Simulation summary

With rVV10, we obtain for Br substituting for Te in ZrSeTe [P21/m] (25% Br) a density of states within about 0.4 eV of the Fermi energy of 0.419 states/eV per atom.

With DFT-PBEsol, we obtain for a bismuth substitutional on tin (Bi_Sn) (next to 6 Ag and 6 Sn) in Pd4Ag5Sn3 [P3m1, No. 156] (substitution level 1/12) a density of states within about 0.4 eV of the Fermi energy of 0.361 states/eV per atom.

With DFT-PBEsol, we obtain for a molybdenum substitutional on iron (Mo_Fe) in CuFeSb [R-3m, No. 166] (substitution level 1/8) a density of states within about 0.4 eV of the Fermi energy of 0.785 states/eV per atom, a spin polarization near the Fermi level of -29.47 %, a cell spin magnetic moment of 12.12 μ_B and a highest spin moment of any atom of 1.846 μ_B.

With v2-sregTM, we obtain for In9SnBi2 [P4/mmm, No. 123] a density of states within about 0.4 eV of the Fermi energy of 0.535 states/eV per atom.

With optB88-vdW, we obtain for Hf6TiC5N2 [Cm, No. 8] a density of states within about 0.4 eV of the Fermi energy of 0.195 states/eV per atom.

With DFT-PBEsol, we obtain for a scandium substitutional on titanium (Sc_Ti) in TiMoMn4 [F-43m, No. 216] (substitution level 1/4) a density of states within about 0.4 eV of the Fermi energy of 1.437 states/eV per atom.

Calculations on a tungsten substitutional on scandium (W_Sc) (next to 3 C) in Sc3GaCN [P-3m1, No. 164] (substitution level 1/18) with HSE12s yield a density of states within about 0.4 eV of the Fermi energy of 0.217 states/eV per atom.

Calculations on a niobium substitutional on tantalum (Nb_Ta) in TaW2Mo [P4/mmm, No. 123] (substitution level 1/8) with optB88-vdW yield a density of states within about 0.4 eV of the Fermi energy of 0.451 states/eV per atom.

Calculations on a neutral gallium vacancy (V_Ga) (5-fold site) in LaIrPdGa2 [P4/nmm, No. 129] (30-atom supercell) with hybrid DFT (HSE06) yield a density of states within about 0.4 eV of the Fermi energy of 0.508 states/eV per atom.

With DFT-PBEsol, we obtain for a neutral Hf-on-Ti antisite in HfWTi2O8 [C2] (36-atom cell) a density of states within about 0.4 eV of the Fermi energy of 0.511 states/eV per atom, a spin polarization near the Fermi level of 47.68 %, a cell spin magnetic moment of 4.643 μ_B and a highest spin moment of any atom of 0.468 μ_B.

With DFT (r2SCAN), we obtain for Au2CuSn3 [P312] a density of states within about 0.4 eV of the Fermi energy of 0.359 states/eV per atom.

Calculations on a phosphorus substitutional on selenium (P_Se) (site 4 of 4) in Ta3MnSe8 [Imm2, No. 44] (substitution level 1/16) with r²SCAN+rVV10 (remark: not the ground state) yield a density of states within about 0.4 eV of the Fermi energy of 0.387 states/eV per atom, a spin polarization near the Fermi level of -16.50 %, a cell spin magnetic moment of 7.166 μ_B and a highest spin moment of any atom of 3.211 μ_B.